DFT results

[SOGGA] Rb2PdH4(100) surface (I4/mmm), 12.0 Å film: theoretical band-gap energy = 2.48 eV
[WC] Hf4Zr3Ti3CuRh (R3m) (remark: doubtful: it includes the strain energy of another functional's geometry): ΔE_mix vs. R-3m Hf4Zr3Ti3Rh2 and R-3m Hf4Zr3Ti3Cu2 = -4.470 meV atom⁻¹
[HSE12] Y2PdGe(010) surface (Amm2), 3.9 Å film: E_vac − E_VBM = 2.13 eV
[PBEsol] ZrMnRh2 (Fm-3m): a = 6.268 Å, density = 9.492 g cm⁻³, mean nearest-neighbor separation = 2.714 Å, smallest interatomic separation = 2.714 Å
[r2SCAN] Hg5Se2Te3 (I-4m2), (100) surface, 6.8 Å film: EA = 4.46 eV
[PBEsol] Ti5Ru6Sb (Immm), neutral missing Ti atom (v_Ti) (site 3 of 3), 24-atom cell, from the pure elements: E_form = 3.92 eV
[HSE06] Sc6Hf3TiN8 (Cm): volume per atom = 12.6 Å³ per atom
[LDA] YB6 (yttrium hexaboride) (Pm-3m), Y-site Mg (Mg_Y), 1 in 8: density of states within about 0.4 eV of the Fermi energy = 0.123 states/eV per atom
[PBEsol+DMFT] TiCoPt2Al2 (Pm): largest persistent d-electron local moment in the paramagnet = 0.297 Bohr magnetons, highest instantaneous on-site magnetic moment of the d electrons = 1.601 Bohr magnetons, quasiparticle mass enhancement 1/Z = 1.282
[BEEF-vdW] RuAgCu2(11-20) surface (P3m1), 5.3 Å film (remark: doubtful: it includes the strain energy of another functional's geometry): surface formation energy = 1.42 J/m²
[LDA] SrCa2Al (P4/mmm): incompressibility = 26 GPa
[PBEsol] Ge2SiC (Pm) (remark: doubtful: the average over energy may be far from the value at the Fermi level itself, and can even change the other way): density of states within about 0.4 eV of the Fermi energy = 0.108 states/eV per atom